{"formula": "wurtzite GaN", "sg": "P63mc", "case": "N self-interstitial paired with Ga-site Si, charge +1, Cs symmetry, atom: the defect's N, with 1 N, 1 Si and 1 Ga as neighbours", "xc": "r²SCAN", "single-atom (Einstein) wavenumber (stiffest axis, with all other atoms held) [cm-1]": 1013, "single-atom (Einstein) wavenumber (middle axis, with all other atoms held) [cm-1]": 755, "single-atom (Einstein) wavenumber (softest axis, with all other atoms held) [cm-1]": 286}
{"formula": "4H-SiC", "case": "C-site S paired with C-site S, 4H polytype, charge 0, Cs symmetry, atom: the defect's S, with 4 Si as neighbours", "xc": "r²SCAN", "single-atom (Einstein) wavenumber (stiffest axis, with all other atoms held) [cm-1]": 410, "single-atom (Einstein) wavenumber (middle axis, with all other atoms held) [cm-1]": 398, "single-atom (Einstein) wavenumber (softest axis, with all other atoms held) [cm-1]": 364}
{"formula": "monoclinic ZrO2", "sg": "P21/c", "case": "Zr-site Ti paired with O-site N, charge +2, at a 3-fold site of O, C1 symmetry, atom: the defect's N, with 1 O, 1 Ti and 1 Zr as neighbours", "xc": "r²SCAN", "single-atom (Einstein) wavenumber (stiffest axis, with all other atoms held) [cm-1]": 769, "single-atom (Einstein) wavenumber (middle axis, with all other atoms held) [cm-1]": 553, "single-atom (Einstein) wavenumber (softest axis, with all other atoms held) [cm-1]": 353}